| Crystal | Symmetry | System | Functional | Result |
|---|---|---|---|---|
| Co₂Pt₂Ni₇ | No. 12 | - | v2-sregTM | density of states within about 0.4 eV of the Fermi level 1.159 states/eV per atom; spin polarisation near the Fermi level -60.65 %; largest spin moment on one atom 1.817 μB |
| TiMoTaC₃ | No. 15 | - | WC | density of states within about 0.4 eV of the Fermi level 0.398 states/eV per atom |
| C₁₀H₄Sb₂S₂ | No. 14 | - | r²SCAN+D3(BJ) | density of states within about 0.4 eV of the Fermi level 0.087 states/eV per atom |
| Sn₇Ge₅Si₂ | No. 8 | - | AM05 | density of states within about 0.4 eV of the Fermi level 0.068 states/eV per atom |
| Co₄Ga | No. 87 | no spin | r²SCAN | density of states within about 0.4 eV of the Fermi level 1.505 states/eV per atom; energy relative to the ferromagnetic start 337.2 meV per Co atom |
| ZrVPt2Se8 | P2/m | - | GAM | density of states within about 0.4 eV of the Fermi level 0.425 states/eV per atom; spin polarisation near the Fermi level 45.60 %; largest spin moment on one atom 1.687 μB |
| NbWRu2Ni4Si10 | C2 | at 4.5 GPa | DFT-LDA | density of states within about 0.4 eV of the Fermi level 0.288 states/eV per atom |
| WHfS₂Te₂ | No. 164 | - | r²SCAN+rVV10 | density of states within about 0.4 eV of the Fermi level 0.455 states/eV per atom |
| NaBaCdSb | P4/nmm | - | r²SCAN | density of states within about 0.4 eV of the Fermi level 0.453 states/eV per atom; energy relative to the F-43m order 144.6 meV/atom |
| ZrMo2SnSe8 | P2/m | at 4 GPa | rev-vdW-DF2 | density of states within about 0.4 eV of the Fermi level 0.433 states/eV per atom |
| Ti5As3 | P63/mcm | - | rev-vdW-DF2 | density of states within about 0.4 eV of the Fermi level 0.936 states/eV per atom |
| Ti₅Ir₆Cu | No. 71 | - | BEEF-vdW | density of states within about 0.4 eV of the Fermi level 0.750 states/eV per atom |
| W₆Cu₇ | No. 166 | +3% uniaxial strain along [1-100] | r²SCAN | density of states within about 0.4 eV of the Fermi level 0.631 states/eV per atom; energy relative to the unstrained cell 6.439 meV/atom; uniaxial stress, positive in tension 6.217 GPa |
| CaY₂Au₂AgIn₃ | No. 38 | - | HSE | density of states within about 0.4 eV of the Fermi level 0.385 states/eV per atom |
| Y4CoNi3Ga8 | Cm | - | r²SCAN+rVV10 | density of states within about 0.4 eV of the Fermi level 0.484 states/eV per atom |
| Fe₆C₃N₂ | No. 166 | on the lattice of Al6C3N2 | vdW-DF-cx | density of states within about 0.4 eV of the Fermi level 1.125 states/eV per atom; spin polarisation near the Fermi level -32.79 %; largest spin moment on one atom 2.109 μB |